Simulation summary

* Cl6MoNa2 in No. 162: PBEsol D(E) averaged from about 0.4 eV below to about 0.4 eV above EF 0.407 states/eV per atom, DOS spin polarization near EF 99.57 %, max. atomic spin moment ms 1.577 Bohr magnetons
* Se2Te4Zr3 in No. 164, substitutional Bi on the Zr site (next to 6 Te), 1 out of 12: LDA D(E) averaged from about 0.4 eV below to about 0.4 eV above EF 0.346 states/eV per atom
* AuFe3O in No. 63, substitutional B on the O site, 1 out of 6: r2SCAN D(E) averaged from about 0.4 eV below to about 0.4 eV above EF 0.491 states/eV per atom, DOS spin polarization near EF -52.92 %, total spin moment ms of the cell 55.92 Bohr magnetons, max. atomic spin moment ms 3.258 Bohr magnetons
* Hf2S7TeZr2 in No. 6, substitutional Se on the S site (site 3 of 7), 1 out of 14: rVV10 D(E) averaged from about 0.4 eV below to about 0.4 eV above EF 0.174 states/eV per atom
* CaYCu2Ge2 in P-3m1: mBEEF D(E) averaged from about 0.4 eV below to about 0.4 eV above EF 0.453 states/eV per atom
* Nb2RhCo2 in P4/mbm, Ni substituting for Rh, 1 in 6: r2SCAN D(E) averaged from about 0.4 eV below to about 0.4 eV above EF 0.765 states/eV per atom
* W3VS4Se4 in P3m1, neutral W vacancy (next to 6 Se), 36-atom cell: HSE06+D3(BJ) D(E) averaged from about 0.4 eV below to about 0.4 eV above EF 0.194 states/eV per atom, DOS spin polarization near EF -4.92 %, total spin moment ms of the cell 3.823 Bohr magnetons, max. atomic spin moment ms 1.132 Bohr magnetons
* MoNbZr in No. 74: HSE06 D(E) averaged from about 0.4 eV below to about 0.4 eV above EF 0.931 states/eV per atom
* Pd4GeSe8 in R-3m, neutral Pd vacancy (site 2 of 2), 26-atom cell: HSE12 D(E) averaged from about 0.4 eV below to about 0.4 eV above EF 0.253 states/eV per atom
* Co3Ru3Ge2Si in P-62m: HISS (remark: doubtful: the cell isn't fully relaxed) D(E) averaged from about 0.4 eV below to about 0.4 eV above EF 0.231 states/eV per atom, DOS spin polarization near EF 7.60 %, max. atomic spin moment ms 2.191 Bohr magnetons
* AuNb5 in No. 65: HSEsol D(E) averaged from about 0.4 eV below to about 0.4 eV above EF 0.707 states/eV per atom
* Zr2NbSi2 in P4/mbm, W substituting for Nb, 1 in 6: r²SCAN+rVV10 D(E) averaged from about 0.4 eV below to about 0.4 eV above EF 0.415 states/eV per atom